According to r2SCAN, monoclinic HgZn4SeTe4 (space group Cm) (under 3 GPa pressure) has a volume of 27.0 A^3/atom.

At the PBEsol level, Ni2AgIn2 (space group P3m1) shows a density of states N(E) averaged over approximately E_F ± 0.2 eV of 0.572 states/eV per atom, a Voigt–Reuss–Hill shear modulus of 37.62 GPa, a Young's modulus (Voigt–Reuss–Hill average) of 101.9 GPa, a second-order elastic constant C11 of 170.1 GPa, a second-order elastic constant C12 of 105.3 GPa and a second-order elastic constant C13 of 70.93 GPa.